Calculated properties

OH-functionalized amorphous SiO2 (4.1 groups/nm²), reaction O-H* + O-Ta(OEt)4* → (O)2Ta(OEt)3* + EtOH (later ligand exchange; following O-H* + Ta(OEt)5 → O-Ta(OEt)4* + EtOH; the grafted Ta is bonded to one O and one OH of the surface), 1.45 nm² cell by rev-vdW-DF2//r2SCAN+rVV10 (remark: r2SCAN+rVV10 missed its lab check on barriers; one patch of a glass that a learned potential made) -> activation energy 0.34 eV, ΔE‡_rev (adsorbed products → TS) 0.50 eV, overall ΔE‡ including the desorption step (greatest rise from any state to any that follows it) 0.88 eV